DFT results

Ga3AlN4 [No. 160], N-site C (site 4 of 4), 1 in 16 by DFT (r2SCAN) → substitution energy 4.51 eV
In6AlP6As [No. 1], P-site S (site 4 of 6), 1 in 12 by hybrid DFT (HSE06) (remark: doubtful) → substitution energy 0.56 eV
WPd4Au [No. 47], Pd-site Li (next to 4 Au, 7 Pd and 1 W), 1 in 24 by hybrid DFT (HSE06) → substitution energy -0.48 eV
double perovskite Ba2MgUO6, O-site F, 1 in 18 by hybrid DFT (HSE06) (remark: doubtful: it includes the strain energy of another functional's geometry) → substitution energy -1.08 eV
SnGe6Se3Te4 [No. 8], Sn-site Cu, 1 in 4 by DFT (r2SCAN) (remark: doubtful: it includes the strain energy of another functional's geometry) → substitution energy 0.57 eV
Ni5InSe [No. 123], Se-site S, 1 in 4 by PET-OMAD-S (machine-learned potential) → substitution energy -0.73 eV
GaAl2PSb2 [No. 156], Al-site In (next to 4 Sb), 1 in 18 by hybrid DFT (HSE06) (remark: doubtful: it includes the strain energy of another functional's geometry) → substitution energy 0.43 eV
BaCu2Si [No. 166], Cu-site Ni, 1 in 16 by hybrid DFT (HSE06) (remark: doubtful: it includes the strain energy of another functional's geometry) → substitution energy -0.37 eV